Simulation summary

compound & case & method & remark & energy of adsorption, negative when adsorption is favorable [eV] \\
\hline
Mo(C6H6)2/a-SiO2 (4.1 F nm⁻²) & molecularly adsorbed at 0.69 per nm² & rev-vdW-DF2//r²SCAN+rVV10 & not checked against measurements; one small patch, and a learned potential made the glass; the surface is metastable, as it has a lower form & -0.54 \\